Compound	System	Theory	Remark	Result
H_i near the Al₂O₃/GaN(0001) interface	1.3 Å into the GaN from interface 1, the Ga face, (0001), of GaN against Al2O3, bonded to 1 N at charge +1, bonded to 1 Ga at charge -1, Fermi level at the VBM of GaN, against H2 molecules	HISS	one site in one model; its depth differs with its charge; not checked against measurements	E_form(q = -1) 4.74 eV
the reaction TaNCl3* → TaNCl2* + Cl* on N-terminated ε-TaN(10-11)	-	optB88-vdW//rev-vdW-DF2	this method puts whole depositions too far uphill	ΔrE for separately adsorbed species -0.71 eV